According to WC, the (11-20) surface of CdSiCTe (R3m) (7.8 Å film) has a computed bandgap energy of 0.71 eV.